DFT results

At the r²SCAN level, the (1 1 1) face of MgSi23 (Pm-3n) (outermost layer Si, subsurface 3 Si) shows a work function of 5.0 eV.
At the r²SCAN level, the (111) surface of Ba4InIrO8 (Cmmm) (ending in O over 2 Ba, from the bulk band edges) shows an electron affinity of 2.2 eV.
At the r²SCAN level, the (1 1 1) face of DyCu4Ag (F-43m) (outermost layer 3 Cu, subsurface Ag and, on the other side, outermost layer Dy, subsurface Cu) shows a mean surface energy of 1.53 J/m² and a mean tensile surface stress averaged over directions of 1.4 N/m.
At the r2SCAN+rVV10 level, the (101) surface of La2SbN (P4/nmm) (ending in Sb over La) shows a surface energy of 1.2 J/m2.
According to r2SCAN with HSE06 band edges, interstitial Hf (Hf_i) in ordered Hf0.5Zr0.5O2 (P-1) (growth conditions giving the lowest defect formation energy) (remark: further charges may be stable) has a formation energy with Fermi level at valence band top (charge +4) of -10.25 eV, a formation energy with Fermi level at valence band top (charge +3) of -7.22 eV, a formation energy with Fermi level at valence band top (charge +2) of -3.65 eV, a formation energy with Fermi level at valence band top (charge +1) of 0.29 eV and a formation energy with Fermi level at valence band top (charge 0) of 4.78 eV.
According to r2SCAN with HSE06 band edges, a H interstitial defect (H_i) in ScVO2(SeO3)2 (P21/c) has a unpaired electrons (charge +1) of 0.00 and a unpaired electrons (charge 0) of 1.
At the r²SCAN level, the (2 1 1) face of Sc4Ir7Si6 (Im-3m) (outermost layer half a layer of Sc, subsurface Si) shows a work function of 4.2 eV.
At the r²SCAN level, the (1 0 0) face of BaLaCuS3 (Pnma) (outermost layer S, subsurface S (out of LaS), La (out of LaS) and Cu) shows a surface energy of 0.8 J/m2.